DFT results

strontium titanium trioxide (#221), cubic perovskite, (001)[110] shear, remaining stress components relaxed | DFT-r2SCAN (remark: in r2SCAN the structure is unstable, or nearly so, even before it's strained) | strain energy (at 21% shear strain): 200.9 meV/atom | strain energy (at 24.5% shear strain): 272.1 meV/atom | strain energy (at 28% shear strain): 351.8 meV/atom | strain energy (at 31.5% shear strain): 437.2 meV/atom | strain energy (at 35% shear strain): 523.7 meV/atom | strain energy (at 38.5% shear strain): 608.2 meV/atom